Calculated properties

thermal ALD of Ni on Ni(111) from Ni(N,N′-dimethylacetamidinate)2, then N2H4, doses: 10 Pa for 2 s then 100 Pa for 10 s, with 5 s purges, Me-amd: N,N'-dimethylacetamidinate by a mean-field microkinetic model on r2SCAN+rVV10//rev-vdW-DF2 (worse than guessing on published processes) (remark: this model missed its lab check; the model has no sink for the precursor's carbon, so any that stays limits growth; saturation is unsure, as dense layers rebuild the surface; self-limited growth) -> net growth per cycle of nickel at a deposition temperature of 400 °C 2.9 atoms/nm²
thermal ALD of NiSi on Ni/Si-terminated NiSi(010) (axes b < a < c) from NiCp2, then Si2Cl6, then H2, doses: 10 Pa for 2 s then 100 Pa for 10 s then 100 Pa for 10 s, with 5 s purges by a mean-field microkinetic model on RPBE//rev-vdW-DF2 (worse than guessing on published processes) (remark: this model missed its lab check; may include a sideways shift of the top layer, which this method favours; growth from the precursor alone may be false; the model has no sink for the precursor's carbon, so any that stays limits growth; saturation is unsure, as dense layers rebuild the surface; no growth of NiSi; that may be false, as this functional puts deposition too far uphill) -> net growth per cycle of nickel at a deposition temperature of 400 °C 0.023 atoms/nm², net growth per cycle of silicon at a deposition temperature of 400 °C 0.0090 atoms/nm²